Computed values

* a-InGaZnO₄ cooled at a rate of 270 × 10¹² K/s, O atom (bonded to 3 In at 2.07 to 2.10 Å), quenched, defect-free, sample ID 5: r2SCAN with semicore states (remark: such values missed their lab check; a learned potential made the glass) quadrupole coupling C_Q of ¹⁷O 4.82 MHz
* amorphous indium gallium zinc oxide with an atomic ratio of In:Ga:Zn = 2:2:1, O atom (bonded to 1 In and 2 Ga at 1.83 to 2.12 Å), quenched, defect-free, sample ID 7: HSE06 on r2SCAN geometries (remark: such values missed their lab check; a learned potential made the glass) quadrupole coupling C_Q of ¹⁷O 4.74 MHz
* amorphous oxide of In and Zn in the atomic ratio 1:3, O atom (neighbours Zn at 1.90 Å (which has 4 O), Zn at 1.95 Å (4 O), Zn at 2.13 Å (4 O), In at 2.15 Å (6 O); 2.44 Å from the defect) at interstitial H (charge -1; as H on metal; nearest metals Zn at 1.7 Å, Zn at 1.7 Å, Zn at 2.6 Å, Zn at 2.6 Å and Zn at 2.7 Å): r²SCAN (remark: such values missed their lab check; a learned potential made the glass; usually not the lowest form at this charge) quadrupole coupling C_Q of ¹⁷O -1.04 MHz, field-gradient asymmetry η 0.59
* amorphous In-Ga-Zn oxide (In:Ga:Zn = 2:1:1), O atom (neighbours Ga at 1.80 Å (which has 4 O), Zn at 1.96 Å (4 O), In at 2.12 Å (6 O); 3.21 Å from the defect) at interstitial H (charge -1; as H on metal; nearest metals Zn at 1.6 Å, In at 1.8 Å, In at 3.2 Å, In at 3.4 Å and Ga at 3.5 Å): r²SCAN (remark: such values missed their lab check; a learned potential made the glass; usually not the lowest form at this charge; includes a lasting rearrangement of the glass) quadrupole coupling C_Q of ¹⁷O 4.63 MHz, field-gradient asymmetry η 0.76